Calculated properties

Compound & Space group & Case & Theory & ε_⊥ (normal to the (001) plane) [%] \\
\hline
GeHf5N8 & I-4 & +1% biaxial strain in the (001) plane & DFT-PBE & -0.436 \\
ordered Ga0.5Al0.5P & P-4m2 & +1% biaxial strain in the (001) plane & DFT-PBE & -0.915 \\
BaSrRuO4 & I4mm & +2% biaxial strain in the (001) plane & DFT-PBEsol & -1.331 \\
CePd2Si2 & I4/mmm & -0.8% biaxial strain in the (001) plane & DFT-PBEsol & 0.852 \\